First-principles data

NaCdAs (P4/nmm, #129), compare: structure
functional: GGA-PBEsol
PBEsol band gap: 0.00 eV

Th4AuBi2As (P4/mmm, #123)
functional: r2SCAN+rVV10
formation energy: -0.8 eV atom⁻¹

Mo9Ge (P2/m, #10)
functional: r2SCAN meta-GGA
formation energy: 0.0 eV atom⁻¹

NiPd3 (P6_3/mmc, #194)
functional: GGA-PBEsol
largest atomic magnetic moment: 0.90 Bohr magnetons
saturation magnetisation μ_0M_s: 0.39 T
absolute value of the spin polarization at E_F: 68 %
energy by which FM order is favored over the best competing order: 49 meV per magnetic atom

CuFe2GeC2O4F12 (C2/c)
functional: r2SCAN+U+rVV10
largest atomic magnetic moment: 4.05 Bohr magnetons
saturation magnetisation μ_0M_s: 0.37 T
energy by which FM order is favored over the best competing order: -63 meV per magnetic atom

In3AsS6 (P2_1/m, #11)
functional: r2SCAN+rVV10
density ρ: 4.59 g/cm3
cohesive energy per atom: 3.55 eV atom⁻¹

icosahedral boron arsenide (B6As)
functional: diffusion Monte Carlo on cohesion (with LDA's fixed nodes)
DMC cohesive energy: 5.82 eV atom⁻¹

K5GeO3(NH)(NH2) (P-1, #2)
functional: r2SCAN meta-GGA
mean atomic volume: 16 Å^3/atom

Cr7MnSi16 (P4/mmm, #123), (101) face
functional: r2SCAN meta-GGA
surface energy γ: 2.2 J/m²

AuF (Cmcm, #63)
functional: r2SCAN meta-GGA
magnetization M: 0.0 μB per atom

MgReN3 (Ama2, #40)
functional: HSE06 hybrid DFT
theoretical band-gap energy: 2.6 eV

CsFe(O2)2 (I4_1/a, #88)
functional: r2SCAN+U
theoretical minimum direct band gap: 2.46 eV